substitutional nitrogen impurity (N_O) in amorphous InGaZnO₄, O site, first coordination shell in the undefected structure: 2 Ga (1.84, 1.88 Å) + 1 Zn (2.03 Å); DD-PBE0 (remark: a learned potential made the glass; not checked against measurements, and a related check on crystals missed; a single hole may be bound too weakly; one site in one model); transition level below conduction band (+1/0) 1.29 eV; transition level below conduction band (0/-1) 1.31 eV; transition level above valence band (+1/0) 2.22 eV; transition level above valence band (0/-1) 2.20 eV
a-In–Ga–Zn–O with cation ratio In:Ga:Zn = 10:1:1, O atom (bonded to 2 In and 2 Zn; 2.31 Å from the defect) at an O vacancy (charge +2; the missing O was bonded to 3 In and 1 Zn; nearest metals Zn at 2.3 Å, In at 2.3 Å, In at 2.4 Å, In at 2.7 Å and Zn at 3.1 Å); LAK on r2SCAN geometries (remark: such values missed their lab check; a learned potential made the glass); quadrupole coupling C_Q of ¹⁷O 0.94 MHz
product complex of the gas-phase reaction Si(OCH3)3(CH2CH2CH3) + Si(OH)(NH2)3 → Si(NH2)3(OSi(OCH3)2(CH2CH2CH3)) + CH3OH, singlet; second reactant: a molecular model of a silanol on nitride; surface modeled: silicon nitride; ωB97X-D3(BJ); H-O distance (bond that the reaction forms) 0.98 Å; H-O Mayer bond order (bond that the reaction forms) 0.91
the gas-phase insertion WO2Cl2 + SiF2 → WO2(SiClF2)Cl; PBE0-D3(BJ) on a saddle from the learned potential OrbMol-v2 (remark: not checked against measurements; DFT didn't confirm this saddle); transition-state electronic energy relative to the separated reactants (singlet path) -18.6 kJ/mol
Ir(111) with 1.0×10¹⁴ Br/cm² on its terrace, etch step *IrBr + *Br → IrBr2(g) (the Ir is an adatom, and takes Br from the terrace), in-plane supercell area: 1.02 nm2; RPBE//r2SCAN+rVV10 (remark: not checked against measurements; the saddle may be that of another motion); activation barrier 0.20 eV; reverse barrier (from the adsorbed products) 0.08 eV
H-terminated Si(111) (initially one H per surface Si) with 2.6 H atoms per nm² replaced by Br, recoil ejection of Br from the surface, Br knocked outward at 0° to the surface normal, no atom higher, 1 Br-Si bond to the substrate, 1.15 nm² supercell at 0 K; r2SCAN molecular dynamics (remark: this method missed its lab check on differences between elements' cohesive energies; from the kinematics of one elastic head-on hit from behind, so not a sputtering threshold); minimum He ion energy to give the threshold recoil 25.8 eV; minimum Ne ion energy to give the threshold recoil 7.27 eV; minimum Ar ion energy to give the threshold recoil 5.26 eV; minimum Kr ion energy to give the threshold recoil 4.68 eV; minimum Xe ion energy to give the threshold recoil 4.97 eV; minimum electron energy to give the threshold recoil 149 keV
amorphous In-Ga-Zn oxide (In:Ga:Zn = 1:2:1), O atom (bonded to 2 Ga and 1 Zn; 2.93 Å from the defect) at interstitial H (charge -1; as H on metal; nearest metals Ga at 1.5 Å, Ga at 2.7 Å, In at 2.8 Å, Ga at 3.0 Å and Ga at 3.0 Å); r2SCAN meta-GGA (remark: such values missed their lab check; a learned potential made the glass; usually not the lowest form at this charge; includes a lasting rearrangement of the glass); quadrupole coupling C_Q of ¹⁷O 5.19 MHz; field-gradient asymmetry η 0.32
wurtzite ZnO [P63mc], Na on Zn's site next to a vacancy of O, charge +1; r2SCAN meta-GGA (remark: such values missed their lab check); initial-state O 1s binding-energy shift from the perfect crystal (one atom 4.1 Å from the defect's centre) 0.73 eV